PBE0-D3(BJ)//ωB97X-D3(BJ) predicts that the gas-phase ion-pair formation e⁻ + Zr(NH2)2 → Zr(NH2)⁺ + NH2⁻ + e⁻ (remark: not checked against measurements; a ground state's spin is unsure) has a 0 K thermochemical threshold energy of 9.67 eV.
PBE0-D3(BJ)//ωB97X-D3(BJ) gives the gas-phase dissociative ionization e⁻ + Co(tBu-dad) → Co⁺ + tBu-dad + 2 e⁻ (tBu-dad: 1,4-di-tert-butyl-1,4-diazabutadiene) (remark: not checked against measurements; a ground state's spin is unsure) a 0 K thermochemical threshold energy of 9.72 eV.